crystal & symmetry & system & functional & remark & core-level As 3d binding-energy shift (relative to the perfect crystal) [eV] \\
\hline
zinc-blende GaAs & F-43m & Sb on Ga's site, charge 0, atom: As with 3 Ga at 2.47 Å and 1 Sb at 2.69 Å, 2.7 Å from the defect & HSE06 ΔSCF on r2SCAN geometries & such values missed their lab check; one k-point can split like atoms by about 0.3 eV & 0.14 \\